At the DFT-r2SCAN level, Ag3Y2Ba (space group P4/mmm, no. 123) shows an absorption of a small sphere in water (400 to 700 nm) of 27 μm²/μm³ and an absorption of a small sphere in water (700 to 1350 nm) of 9.8 μm²/μm³. According to DFT-r2SCAN, NiGe (space group P6_3/mmc, no. 194) has an electrons per atom (filled shells, Ni 3d) of 8.8, a band centre from the Fermi level (filled shells, Ni 3d) of -2.42 eV, an electrons per atom (filled shells, Ge 4s) of 1.5, a band centre from the Fermi level (filled shells, Ge 4s) of -8.86 eV, an electrons per atom (filled shells, Ge 4p) of 2.8 and a band centre from the Fermi level (filled shells, Ge 4p) of -3.71 eV. According to DFT-r2SCAN, Al2Cu2PtNiTi2 (space group P-4m2, no. 115) has a resistivity times mean free path along worst axis of 22.6 ×10⁻¹⁶ Ω m². According to DFT-r2SCAN, KB6 (space group Pm-3m, no. 221) has a plasma frequency of 4.60 eV, a rms Fermi velocity of 7.39 ×10⁵ m/s and a resistivity times mean free path of 17.5 ×10⁻¹⁶ Ω m². According to r2SCAN+rVV10, C2H14B2N2 (space group P2_1/c, no. 14) has a mean Bader charge (C) of 0.29 e, a mean Bader charge (H) of -0.12 e, a mean Bader charge (B) of 1.99 e and a mean Bader charge (N) of -1.43 e. At the DFT-r2SCAN level, ZnCuPtNi (space group F-43m, no. 216) shows a shear modulus of 52.8 GPa, a Young's modulus of 145 GPa, a Poisson ratio of 0.38, a density of 12.6 g/cm³, a hydrostatic bulk modulus of 194 GPa and a universal anisotropy index of 4.9. At the DFT-r2SCAN level, IrCa3Si3 (space group Cmcm, no. 63) shows an absorption of a small sphere in water (400 to 700 nm) of 17 μm²/μm³ and an absorption of a small sphere in water (700 to 1350 nm) of 5.8 μm²/μm³. At the DFT-r2SCAN level, Rb6Te2O9 (space group C2/c) shows a distance to the next valence band of 0.00 eV.